{"compound": "K2Hf3O6(O2)", "space_group": "Cmcm", "method": "HSE06 hybrid DFT", "electronic permittivity": 2.81, "lowest optical vibration at Γ [cm⁻¹]": 30, "highest vibration at Γ, with the longitudinal shift [cm⁻¹]": 955}
{"compound": "Ba2GaBi2P2", "space_group": "Cccm", "method": "r2SCAN+rVV10", "magnetic moment [μB/atom]": 0.00}
{"compound": "BeB2CN4", "space_group": "Pmn2_1", "method": "G0W0@r2SCAN", "calculated least direct gap by G0W0 with spin-orbit coupling [eV]": 7.98, "calculated excess of the least direct gap over the band gap by G0W0 with spin-orbit coupling [eV]": 0.37}
{"compound": "NaY6Bi2MgTe6", "space_group": "P3m1", "method": "r2SCAN+rVV10", "shear modulus [GPa]": 22, "Young's modulus [GPa]": 57}
{"compound": "YbTc2", "space_group": "P6_3/mmc", "method": "DFT (PBEsol)", "formation energy [eV/atom]": -0.03}
{"compound": "SrPt2As2", "space_group": "P2_1/c", "system": "temperature: 300", "method": "r2SCAN meta-GGA", "lattice thermal conductivity in its best direction at 300 K by the Boltzmann equation in r2SCAN [W/(m K)]": 7.71, "mean lattice thermal conductivity with one isotope of each element at 300 K by the Boltzmann equation in r2SCAN [W/(m K)]": 6.65, "share of the heat-carrying phonons' scattering that is by four-phonon collisions at 300 K by the Boltzmann equation in r2SCAN [%]": 5.2, "free path beyond which half of the heat is carried at 300 K by the Boltzmann equation in r2SCAN [nm]": 30.9, "lattice thermal conductivity along a at 300 K by the Boltzmann equation in r2SCAN [W/(m K)]": 6.63, "lattice thermal conductivity along b at 300 K by the Boltzmann equation in r2SCAN [W/(m K)]": 6.76}
{"compound": "LiMnF3", "space_group": "C2/m", "system": "temperature: 300", "method": "Boltzmann equation in PET-OMat, on a structure that the potential relaxed and DFT didn't", "share of the lattice thermal conductivity that is tunnelling between modes at 300 K by the Boltzmann equation in a learned potential [%]": 9.92, "share of the heat-carrying phonons' scattering that is by four-phonon collisions at 300 K by the Boltzmann equation in a learned potential [%]": 11.3, "free path beyond which half of the heat is carried at 300 K by the Boltzmann equation in a learned potential [nm]": 13.3, "lattice thermal conductivity along a at 300 K by the Boltzmann equation in a learned potential [W/(m K)]": 2.88, "lattice thermal conductivity along b at 300 K by the Boltzmann equation in a learned potential [W/(m K)]": 6.00, "lattice thermal conductivity along c at 300 K by the Boltzmann equation in a learned potential [W/(m K)]": 3.24}
{"compound": "GaSi2Se", "space_group": "P-3m1", "system": "temperature: 300", "method": "Boltzmann equation in the hybrid HSE06+D3", "mean lattice thermal conductivity at 300 K by the Boltzmann equation in HSE06 [W/(m K)]": 21.07, "lattice thermal conductivity in its worst direction at 300 K by the Boltzmann equation in HSE06 [W/(m K)]": 1.49, "ratio of the best direction's lattice thermal conductivity to the worst's at 300 K by the Boltzmann equation in HSE06": 20.72, "mean width of the phonons, as a share of their frequency, at 300 K by the Boltzmann equation in HSE06 [%]": 0.52, "share of the lattice thermal conductivity that is tunnelling between modes at 300 K by the Boltzmann equation in HSE06 [%]": 0.58}
{"compound": "DyAlB4", "space_group": "Cmmm", "method": "phonons alone in PBEsol, at 300 K", "mean free path of electrons at 300 K [nm]": 24.0}
{"compound": "NbGe2", "space_group": "P6_222", "system": "(0001) surface plane", "method": "r2SCAN meta-GGA", "surface energy [J/m2]": 1.86}
{"compound": "NaCoMnGeO6", "space_group": "P312", "system": "temperature: 300", "method": "Boltzmann equation in r2SCAN", "mean width of the phonons, as a share of their frequency, in r2SCAN at 300 K [%]": 1.2, "share of the lattice thermal conductivity that is tunnelling between modes at 300 K by the Boltzmann equation in r2SCAN [%]": 2.14}
{"compound": "Ti3Pd2CuO", "space_group": "Fd-3m", "method": "r2SCAN meta-GGA", "spin polarisation of the current, negative for the minority spin [%]": 0.00, "lowest plasma frequency of any direction [eV]": 2.33, "highest plasma frequency of any direction [eV]": 2.33, "resistivity times mean free path [10⁻¹⁶ Ω m²]": 19.3, "resistivity times mean free path, along the best axis [10⁻¹⁶ Ω m²]": 19.3, "resistivity times mean free path, along the worst axis [10⁻¹⁶ Ω m²]": 19.3}
{"compound": "NaMgBrCl2", "space_group": "Pnma", "method": "r2SCAN meta-GGA", "magnetic moment [μB/atom]": 0.00}
{"compound": "Ca8Cr3RhV4O24", "space_group": "P-1", "method": "r2SCAN+U", "formation energy [eV/atom]": -2.76}
{"compound": "YSnI", "space_group": "P4/nmm", "method": "r2SCAN, from the optical spectrum", "plasma energy of the free electrons [eV]": 3.05}
{"compound": "SrV10O15", "space_group": "Cmce", "method": "r2SCAN+U", "density [g/cm³]": 5.00, "energy above competing phases [meV/atom]": -17}
{"compound": "CsBi", "space_group": "P2_12_12_1", "method": "HSE06 hybrid DFT", "calculated band gap [eV]": 0.78}
{"compound": "CsLu2TaO6", "space_group": "C2/m", "method": "r2SCANh", "magnetic moment [μB/atom]": 0.00}
{"compound": "PaAu2Sn", "space_group": "Fm-3m", "system": "gap: HSE06", "method": "Meep, on PBEsol", "mask's difference in best focus between two pitches [nm]": 8.4, "contrast of the mask's dense lines [%]": 93.3}
{"compound": "GeSe2", "space_group": "P4_2/nmc", "method": "r2SCAN+rVV10", "volume [Å³/atom]": 25.6}
{"compound": "LiTiPdIn", "space_group": "F-43m", "system": "temperature: 300", "method": "Boltzmann equation in PET-MAD, on a structure that the potential relaxed and DFT didn't", "share of the lattice thermal conductivity that is tunnelling between modes at 300 K by the Boltzmann equation in a learned potential [%]": 4.36, "share of the heat-carrying phonons' scattering that is by four-phonon collisions at 300 K by the Boltzmann equation in a learned potential [%]": 10.2, "free path beyond which half of the heat is carried at 300 K by the Boltzmann equation in a learned potential [nm]": 29.4, "lattice thermal conductivity along a at 300 K by the Boltzmann equation in a learned potential [W/(m K)]": 4.94, "lattice thermal conductivity along b at 300 K by the Boltzmann equation in a learned potential [W/(m K)]": 4.94, "lattice thermal conductivity along c at 300 K by the Boltzmann equation in a learned potential [W/(m K)]": 4.94}
{"compound": "Na3AgCu4O8", "space_group": "Pmm2", "method": "r2SCAN+U", "density [g/cm³]": 4.48, "energy above competing phases [meV/atom]": 50}
{"compound": "Sc3AsSe2", "space_group": "C2/c", "system": "spin-orbit: if heavy", "method": "phonons alone in r2SCAN, at 300 K", "phonon-limited resistivity at 300 K [μΩ cm]": 26.69, "mean free path of electrons at 300 K in r2SCAN, with any correction for spin-orbit coupling [nm]": 6.0}
{"compound": "AlTe", "space_group": "P63/mmc", "system": "temperature: 300, bands: hse06, carriers: electrons, doping: 19", "method": "AMSET (r2SCAN's bands fitted to HSE06's, with spin-orbit coupling)", "mobility of electrons at 300 K by AMSET [cm²/(V s)]": 182, "mobility of electrons at 300 K by AMSET along the second-best axis [cm²/(V s)]": 204, "share of polar phonons in the pure crystal's scattering of electrons at 300 K [%]": 79, "rate at which polar phonons scatter electrons in the pure crystal at 300 K [per ps]": 17.9, "mobility with 10¹⁹ electrons per cm³ at 300 K by AMSET [cm²/(V s)]": 116, "conductivity with 10¹⁹ electrons per cm³ at 300 K by AMSET [S/cm]": 186}